DFT results

crystal & case & functional & remark & result \\
\hline
clean (110) surface of tungsten & reaction W(CO)6 → W(CO)5* + CO* at a full inhibitor layer of aniline (bound by aniline → C6H6N* + ½ H2; 2.7 per nm²), less one molecule per cell,, 1.48 nm² supercell, gas pressure 10 Pa & transition-state theory on r²SCAN+rVV10 & not checked against measurements; from a constrained structure, not a true saddle; the top may be a constrained point on the way into the layer; with estimated vibrations & Arrhenius E_a of the reaction from the adsorbed state at 250 °C 0.37 eV; log10 of the attempt frequency for reaction from the adsorbed state in s⁻¹ at 250 °C 16.4; lg(k/s⁻¹) for the reaction starting from the adsorbed state, 250 °C 12.9; base-10 logarithm of the reactive sticking coefficient, 250 °C -1.1 \\
bare Ru(0001) & reaction [C11H26NSi]* + HfCp(NMe2)3 → NMe2* + [C11H26NSi]Hf(C5H5)(NMe2)2* (HfCp(NMe2)3 = (cyclopentadienyl)tris(dimethylamido)hafnium) at a full inhibitor layer of (dimethylamino)dimethyl(octyl)silane (bound by SiMe2(nOct)(NMe2) → SiC12H28N* + ½ H2; 1.9 per nm²), less one molecule per cell,, 1.57 nm² cell, gas at 10 Pa & transition-state theory on optB88-vdW//r²SCAN+rVV10 & not checked against measurements; from a constrained structure, not a true saddle; the final products' energy is unknown; the reference layer relaxed to a lower form; with estimated vibrations & lg(r_net / s⁻¹) per site, competing pathways excluded, T = 150 °C -30.3; lg(r_net / s⁻¹) per site, competing pathways excluded, T = 250 °C -24.8; lg(r_net / s⁻¹) per site, competing pathways excluded, T = 350 °C -21.9 \\
model SiOCH: methylated a-SiO2, 2.8 Si-CH3 nm⁻², 1.4 OH nm⁻² & reaction AlH3(NMe3) → AlH3* + NMe3 (AlH3(NMe3) = trihydrido(trimethylamine)aluminium) at a full inhibitor layer of (dimethylamino)trimethylsilane (bound by SiMe3(NMe2) + H* → SiC3H9* + C2H7N; 0.7 per nm²), lateral cell area: 1.45 nm² & rev-vdW-DF2//r²SCAN+rVV10 & not checked against measurements; one patch of a glass that a learned potential made; the slab may have a lower form & ΔE_rxn (separated reactants → adsorbed products) 0.22 eV; reaction energy from the separated reactants to the separated products 0.57 eV \\
amorphous HfO2 slab terminated by 6.7 F per nm² & MoOCl4 adsorbed, lateral cell area: 1.19 nm² & rev-vdW-DF2//r²SCAN+rVV10 & not checked against measurements; one patch of a glass that a learned potential made; the slab has a lower form & adsorption energy for molecular (undissociated) adsorption, negative if favorable -1.29 eV \\
clean TiN(100) surface & Mo(CO)6 adsorbed on a full inhibitor layer of thiophene (bound by thiophene → C4H3S* + ½ H2; 3.9 per nm²), less one molecule per cell,, lateral cell area: 1.78 nm² & transition-state theory on optB88-vdW//r²SCAN+rVV10 & not checked against measurements; with estimated vibrations & Arrhenius activation energy E_a,des for desorption of the intact molecule, T = 250 °C 1.14 eV; base-10 logarithm of the rate constant for desorption of the intact molecule in s⁻¹ at 150 °C 5.3; base-10 logarithm of the rate constant for desorption of the intact molecule in s⁻¹ at 250 °C 7.9; base-10 logarithm of the rate constant for desorption of the intact molecule in s⁻¹ at 350 °C 9.7 \\
clean (110) surface of molybdenum & full inhibitor layer of hexanethiol (bound by HexSH → C6H13S* + ½ H2), A = 1.54 nm², θ = 5.9 molecules nm⁻² & r²SCAN+rVV10 & this method missed its lab check on layers' densities and losses & mean ΔE_rxn per molecule -2.90 eV \\
clean (111) surface of copper & reaction [C2H4S2]H* + HfCl4 → [C2H4S2]HfCl3* + HCl at a full inhibitor layer of 1,2-ethanedithiol (bound by ethanedithiol → C2H5S2* + ½ H2; 6.1 per nm²), less one molecule per cell,, 1.48 nm² supercell, gas pressure 10 Pa & transition-state theory on r²SCAN+rVV10 & not checked against measurements; from a constrained structure, not a true saddle; the products lie above the transition state; the reference layer relaxed to a lower form; the separated products may be too high; with estimated vibrations & lg(r_net / s⁻¹) per site, competing pathways excluded, T = 150 °C -1.9; lg(r_net / s⁻¹) per site, competing pathways excluded, T = 250 °C 0.0; lg(r_net / s⁻¹) per site, competing pathways excluded, T = 350 °C 0.3 \\
bare C54-TiSi2(001) & reaction C5H7O2* + H2 → Hacac + H* at a full inhibitor layer of acetylacetone (enol) (bound by Hacac → C5H7O2* + H*; 2.6 per nm²), 1.57 nm² cell & rev-vdW-DF2//r²SCAN+rVV10 & r2SCAN+rVV10 missed its lab check on layers' densities and losses; the slab has a lower form & reaction energy from the separated reactants to the separated products 2.39 eV \\
dimerized (100) face of Si0.5Ge0.5 (2×1 reconstruction, every dimer atom singly H-terminated) & reaction Ge-H* + GeCl4 → Ge-Cl* + GeHCl3, 1.22 nm² supercell, gas pressure 10 Pa & transition-state theory on HSE06-D3(BJ)//r²SCAN+rVV10 & r2SCAN+rVV10 missed its lab check on sticking probabilities; a lower path may exist; one random arrangement of the alloy & Arrhenius E_a of the reaction from the adsorbed state at 250 °C 1.18 eV; lg(k/s⁻¹) for the reaction starting from the adsorbed state, 250 °C 1.0; log10 of the reverse rate constant in s⁻¹ at 250 °C -1.3; base-10 logarithm of the reactive sticking coefficient, 250 °C -10.8 \\
amorphous WO3 with 4.1 OH per nm² (a model of tungsten's native oxide), carrying the product of O-H* + Ru(dmbd)(CO)3 → O-Ru(CO)3(dmbd·H)* & reaction Ru(CO)3(dmbd·H)* + H2 → RuH(CO)3* + dmbd·H2, 1.46 nm² supercell, gas pressure 10 Pa & transition-state theory on r²SCAN+rVV10 & not checked against measurements; a higher saddle may lie on the way; one patch of a glass that a learned potential made & lg(r_net / s⁻¹) per site, competing pathways excluded, T = 150 °C -9.0; lg(r_net / s⁻¹) per site, competing pathways excluded, T = 250 °C -6.5; lg(r_net / s⁻¹) per site, competing pathways excluded, T = 350 °C -4.8; lg(r_net / s⁻¹) per site, competing pathways excluded, T = 450 °C -3.6 \\
a-TiO2 with an OH site density of 4.1 sites/nm² & reaction O-H* + Si(nPr)(OMe)3 → O-Si(nPr)(OMe)2* + MeOH (Si(nPr)(OMe)3 = trimethoxy(propyl)silane), 1.46 nm² supercell, gas pressure 10 Pa & transition-state theory on r²SCAN+rVV10 & this method missed its lab check on sticking probabilities; one patch of a glass that a learned potential made; the saddle covers only part of the step; the saddle may be that of another motion & lg(r_net / s⁻¹) per site, competing pathways excluded, T = 150 °C 3.7; lg(r_net / s⁻¹) per site, competing pathways excluded, T = 250 °C 2.4; lg(r_net / s⁻¹) per site, competing pathways excluded, T = 350 °C 1.4; lg(r_net / s⁻¹) per site, competing pathways excluded, T = 450 °C 0.7 \\
amorphous Al2O3 with 7.2 OH/nm² after Ru(chd)(CO)3 → Ru(chd)(CO)2* + CO & reaction Ru(chd)(CO)2* + H2 → Ru(chd)(CO)(H2)* + CO, lateral cell area: 1.11 nm² & HSE06-D3(BJ)//r²SCAN+rVV10 & not checked against measurements; one patch of a glass that a learned potential made; the slab has a lower form & ΔE_rxn (separated reactants → adsorbed products) 1.00 eV; reaction energy from the separated reactants to the separated products 1.24 eV; desorption energy E_des of the gas-phase product 0.23 eV \\
bare cubic TaN(100), distorted & reaction HfCpCl3 → C5H4Cl3Hf* + H* (by C-H scission, on the surface's metal atoms; HfCpCl3 = trichloro(cyclopentadienyl)hafnium), lateral cell area: 1.54 nm² & r²SCAN+rVV10 & the ideal slab's distortion is peculiar to this cell & d_TS(C–H) of the bond cleaved in the reaction 1.40 Å; lower bound on the saddle-point imaginary frequency 1261 1/cm; ZPE correction to the transition-state energy, relative to the separated reactants -0.17 eV \\
clean (111) surface of rhodium & MoCl5 adsorbed on a full inhibitor layer of butanethiol (bound by BuSH → C4H9S* + ½ H2; 7.0 per nm²), less one molecule per cell,, lateral cell area: 0.99 nm² & rev-vdW-DF2//r²SCAN+rVV10 & not checked against measurements; its electronic state is in doubt; r2SCAN+rVV10's magnetism here may be an artefact; the adsorbed precursor is ionized, so this holds only at about one per cell; the reference layer relaxed to a lower form & adsorption energy for molecular (undissociated) adsorption, negative if favorable -1.19 eV \\
β-phase Si3N4 (0001) facet with areal densities [Si-H] = 6.0 nm⁻² and [NH] = 6.0 nm⁻² & reaction Si-H* + RuCp2 → Si-Ru(C5H5)* + CpH (RuCp2 = bis(cyclopentadienyl)ruthenium), lateral cell area: 1.50 nm² & r²SCAN+rVV10 & - & length of the new Ru-Si bond in the product 2.34 Å \\
hydroxylated m-ZrO2(-111) with 4.5 nm⁻² bridging OH, after O-H* + MoOF4 → O-MoOF3* + HF & reaction MoOF3* + H2 → MoHOF2* + HF, 1.33 nm² supercell, gas pressure 10 Pa & transition-state theory on optB88-vdW//r²SCAN+rVV10 & not checked against measurements & Arrhenius-form activation energy for release of the gaseous product from the surface at 250 °C 0.35 eV; base-10 logarithm of the product desorption rate constant in s⁻¹ at 250 °C 11.9 \\
clean NiSi(010) facet (space group No. 62 in the Pnma setting, shortest lattice vector b) & reaction RuCp2 → C10H9Ru* + H* (by C-H scission; RuCp2 = bis(cyclopentadienyl)ruthenium), 1.13 nm² supercell, gas pressure 10 Pa & transition-state theory on rev-vdW-DF2//r²SCAN+rVV10 & this method missed its lab check on sticking probabilities; a higher saddle may lie on the way; crowded by its periodic images; the adsorbed molecule has a nearly broken bond; the slab has a lower form; with estimated vibrations & Arrhenius E_a of the reaction from the adsorbed state at 250 °C 1.33 eV; lg(k/s⁻¹) for the reaction starting from the adsorbed state, 250 °C -0.5 \\
clean (0001) surface of cobalt & reaction [C4H9S]* + MoCl5 → Cl* + [C4H9S]MoCl4 at a full inhibitor layer of butanethiol (bound by BuSH → C4H9S* + ½ H2; 6.1 per nm²), 1.47 nm² supercell, gas pressure 10 Pa & transition-state theory on optB88-vdW//r²SCAN+rVV10 & not checked against measurements; the separated products may be too high; with estimated vibrations & Arrhenius-form activation energy for release of the gaseous product from the surface at 400 °C 0.88 eV; base-10 logarithm of the product desorption rate constant in s⁻¹ at 400 °C 13.1 \\
bare CoSi2(111), ending in a Si-Co-Si trilayer & reaction MoCl5 → MoCl4* + Cl*, 1.10 nm² cell & r²SCAN+rVV10 & - & Bader charge on the reacting Si atom in the transition state 0.92 e; Bader charge on the reacting Mo atom in the transition state 1.32 e; Bader charge on the reacting Cl atom in the transition state -0.67 e \\
Si(100)-(2×1) with Cl-Si-Si-Cl surface dimers (one Cl per dimer atom) & MoOCl4 adsorbed, lateral cell area: 1.18 nm² & r²SCAN+rVV10 & not checked against measurements & adsorption energy for molecular (undissociated) adsorption, negative if favorable -0.46 eV \\